{"compound": "an O vacancy near the interface of orthorhombic Hf0.5Zr0.5O2(100) on amorphous SiO2", "system": "5.9 Å into the orthorhombic Hf0.5Zr0.5O2 from interface 1, at a site bonded to 1 Hf + 2 Zr", "method": "TASK", "remark": "one site in one model; the same calculation in HSE06 missed its lab check", "ε(+2/+1) − E_VBM (orthorhombic Hf0.5Zr0.5O2) [eV]": 3.18, "ε(+1/0) − E_VBM (orthorhombic Hf0.5Zr0.5O2) [eV]": 3.70, "ε(0/-1) − E_VBM (orthorhombic Hf0.5Zr0.5O2) [eV]": 4.63, "ε(-1/-2) − E_VBM (orthorhombic Hf0.5Zr0.5O2) [eV]": 4.66}